First-principles data

Calculations on Cs₂Rb₂AgAuP₂ (C2) (+2.4% shear deformation between [010] and [100]) with DFT (PBEsol) yield a directionally averaged hole effective mass (harmonic mean) of 1.801 m_e, an E_strained − E_unstrained of 0.185 meV per atom and a shear component of the stress tensor of 0.077 GPa. Calculations on orthorhombic AgCNS (Pnnm) (+2% uniaxial strain along [001], other dimensions held) with DFT (PBEsol) yield a directionally averaged hole effective mass (harmonic mean) of 0.746 m_e, an E_strained − E_unstrained of 0.296 meV per atom and a σ_uniaxial (tensile > 0) of 0.413 GPa. With DFT (PBEsol), we obtain for ThZrTiO₆ (Cm) (-0.8% axial strain in the [100] direction) a directionally averaged hole effective mass (harmonic mean) of 1.549 m_e, an E_strained − E_unstrained of 0.409 meV per atom and a σ_uniaxial (tensile > 0) of -1.196 GPa. Experiment gives unstrained CdS (phase not stated) a hole mass of 0.8 m_e (weighted average). With LDA (VWN), we obtain for zinc-blende CdS (+0.75% shear deformation between [110] and [001]) a directionally averaged hole effective mass (harmonic mean) of 0.234 m_e. With optPBE-vdW, we obtain for Mg₂SnTe₄ (I-42m) a directionally averaged hole effective mass (harmonic mean) of 0.439 m_e, a GH of 10.11 GPa, a VRH Young's modulus of 26.08 GPa, a C11 of 28.05 GPa and a C12 of 12.26 GPa. With DFT-LDA, we obtain for Sr₂CdO₂I₂ (C2/m) a directionally averaged hole effective mass (harmonic mean) of 1.099 m_e, a GH of 20.28 GPa, a VRH Young's modulus of 52.98 GPa, a polycrystalline Poisson's ratio ν (Hill average) of 0.306 and a longitudinal wave velocity of the polycrystalline aggregate of 3.587 km s⁻¹. With rVV10, we obtain for C₃H₃BrO₂ (Cmc2₁) (under 1 GPa) a directionally averaged hole effective mass (harmonic mean) of 4.119 m_e and a median energy of optical excitations of 7.678 eV. With r2SCAN meta-GGA, we obtain for C7H6N2 (P21) (remark: doubtful) a directionally averaged hole effective mass (harmonic mean) of 7.078 m_e.